DFT (r2SCAN) predicts that Sc2HfSe4 (Cmmm, No. 65) has an optical dielectric constant (real part, 633 nm) of 2.6 and an imaginary permittivity ε″ at 633 nm of 1.7.
DFT (r2SCAN) gives Y4COS2 (P2/m, No. 10) a bulk resistivity times mean free path along the axis where the product is largest of 21.4 ×10⁻¹⁶ Ω m².
DFT (r2SCAN) predicts that Mg4PdAu3 (R-3m, No. 166) has an interband part of Im ε(ω) at a photon energy of 3 eV of 4.1 and an interband part of Im ε(ω) at a photon energy of 5 eV of 2.5.
r2SCAN+U gives Ba3CoSb2O9 (P-3m1, No. 164) a size of the spin moment per cobalt atom with spin-orbit interaction included of 2.63 Bohr magnetons.
DFT (r2SCAN) predicts that TiWCrMn (F-43m, No. 216) has a magnetization of 0.17 T and a spin polarization at the Fermi level of -73 %.
r2SCAN+rVV10 gives C22H24CdCl2N8O2S2 (P-1, No. 2) an average Bader volume of Cl of 32.3 Å³.
DFT (r2SCAN) gives Ca2AgGa5 (Cmcm, No. 63) an optical dielectric constant (real part, 633 nm) of -4.7 and an imaginary permittivity ε″ at 633 nm of 26.
DFT (r2SCAN) predicts that YTi2Ge2 (I4/mmm, No. 139) has a Ge–Ge nearest-neighbor distance of 2.50 angstrom, a nearest-neighbour bond length d(Ti–Ge) of 2.63 angstrom and a nearest-neighbour bond length d(Y–Ge) of 3.13 angstrom.
DFT (r2SCAN) predicts that Fe2NiPt4Cu (P4mm, No. 99) has a cell volume per atom of 13.6 Å^3/atom.
r2SCAN+rVV10 shifted to the HSE06 gap predicts that Cs6NiSi2S8 (P-1, No. 2) has a direct absorption onset at α = 1 μm⁻¹ of 4.16 eV, a theoretical offset of the absorption onset above the band gap of 1.07 eV, a direct absorption onset at α = 10 μm⁻¹ of 4.84 eV, a 589 nm absorption coefficient due to k-conserving transitions of 0.00 per μm and a theoretical maximum power conversion efficiency of a 0.5 μm thick solar cell from direct absorption of 1.1 %.
DFT (r2SCAN) predicts that Cs2Pt(SeO3)2 (C2/m, No. 12) has an electron occupation of the 2p subshell per oxygen atom of 4.8 and a band center ε_2p − E_VBM of occupied O states of -3.84 eV.
r2SCAN+rVV10 shifted to the HSE06 gap predicts that C9H10N4O3 (P-1, No. 2) has a refractive index n at 43° from [100] (λ = 589 nm) of 1.47, a refractive index for 589 nm light polarised at an angle of 21° to the b-axis of 1.78 and a RI at 589 nm (34° from the c axis) of 1.92.
DFT (r2SCAN) predicts that LaAu3 (Fm-3m, No. 225) has a mean Bader charge on lanthanum atoms of 1.71 e and a mean Bader charge on gold atoms of -0.57 e.
r2SCAN+SOC gives Ba4GeN4 (P-1, No. 2) a r2SCAN-calculated gap including spin-orbit effects of 1.50 eV.
DFT (r2SCAN) gives LaMg2SnGe (I4mm, No. 107) a DOS at the Fermi level of 0.48 per eV per atom.
r2SCAN+rVV10 predicts that K2LiCuCl6 (P2_1/c, No. 14) has an average Bader volume of K of 20.8 Å³, an average Bader volume of Li of 3.7 Å³, an average Bader volume of Cu of 10.0 Å³ and an average Bader volume of Cl of 29.8 Å³.